First-principles data

1. SnPtO4 [Pmc2_1, No. 26]: HSE06 theoretical least direct gap 3.23 eV
2. CoAg2Ge2Te5 [Pca2_1, No. 29]: r2SCAN+rVV10 formation energy -0.05 eV per atom
3. CaFeO5As [P2_12_12_1, No. 19], (012) facet: r2SCAN+U (remark: may be polar) surface energy 0.81 J/m²
4. Fe8ZnCu3O16 [P1, No. 1]: r2SCAN+U density 5.34 g/cm³, energy above competing phases 39 meV/atom
5. Ir3HfB2 [P6/mmm, No. 191]: r2SCAN formation energy -0.59 eV per atom
6. CrB2 [R-3m]: r2SCAN net magnetic moment 0.00 μB per atom
7. IrAl2O6 [P4_2/mnm, No. 136], (110) facet: r2SCAN work function 6.92 eV
8. Hg2CsO2 [P-1, No. 2]: SCAN theoretical least direct gap 2.01 eV, theoretical band gap with spin-orbit coupling 1.90 eV
9. Yb2La2Te5 [C2/m, No. 12]: r2SCAN+rVV10 density 6.49 g/cm³, energy above competing phases 52 meV/atom, cohesive energy 4.64 eV/atom, states at Fermi level 0.44 per eV per atom
10. ZnInGaS4 [P21/m], (001) surface: r2SCAN+rVV10 surface energy 0.14 J/m²
11. TiCuNd2O6 [P2_1/c, No. 14]: r2SCAN formation energy -3.03 eV per atom
12. MnRuO7S [P-3, No. 147]: HSE06+D3 (remark: the magnetic order is undecided) largest atomic moment 2.51 μB, magnetisation 0.11 T
13. Zn2VHf [Imm2, No. 44]: r2SCAN formation energy -0.20 eV per atom
14. NO2 [P2_1/m, No. 11], (20-1) facet: r2SCAN+rVV10 surface energy 0.20 J/m²
15. Mn4SrRb2P4 [I4/mmm, No. 139]: r2SCAN+rVV10 net magnetic moment 0.00 μB per atom
16. AuFeSi2 [C222_1, No. 20]: r2SCAN net magnetic moment 0.00 μB per atom